DFT results

Crystal; Case; Functional; Remark; Result
a-InGaZnO4 (cooling rate 270 K/ps); O atom (bonded to 2 Ga and 1 Zn at 1.83 to 2.00 Å), defect-free, quenched sample 1; HSE06 on r²SCAN geometries; "such values missed their lab check; a learned potential made the glass; the sign means little, as η is near 1"; ¹⁷O QCC (C_Q) -5.85 MHz
amorphous In-Ga-Zn oxide (In:Ga:Zn = 5:1:3); "O atom (bonded to 2 In and 2 Zn; 3.60 Å from the defect) at interstitial H (charge -1; as H on metal; nearest metals Zn at 1.7 Å, Zn at 1.8 Å, Zn at 1.9 Å, In at 3.3 Å and In at 3.3 Å)"; r2SCAN; "such values missed their lab check; a learned potential made the glass; usually not the lowest form at this charge"; "¹⁷O QCC (C_Q) -1.96 MHz; η (EFG) 0.78"
amorphous oxide with a metal composition of In:Ga:Zn = 5:1:6; "O atom (bonded to 1 In, 1 Ga and 1 Zn; 3.05 Å from the defect) at an O vacancy holding one H (charge +1; as H on metal; the missing O was bonded to 2 In and 2 Zn; nearest metals Zn at 1.9 Å, In at 2.0 Å, In at 2.2 Å, Zn at 2.4 Å and Zn at 3.0 Å)"; LAK on r²SCAN geometries; "such values missed their lab check; a learned potential made the glass; the sign means little, as η is near 1"; ¹⁷O QCC (C_Q) -3.51 MHz
amorphous oxide with a metal composition of In:Ga:Zn = 2:1:1; "O atom (bonded to 1 Ga and 2 Zn; 2.42 Å from the defect) at interstitial H (charge -1; as H on metal; nearest metals In at 1.8 Å, Zn at 1.9 Å, Zn at 1.9 Å, Zn at 2.3 Å and Ga at 3.2 Å)"; HSE06 on r²SCAN geometries; "such values missed their lab check; a learned potential made the glass; usually not the lowest form at this charge"; ¹⁷O QCC (C_Q) 4.64 MHz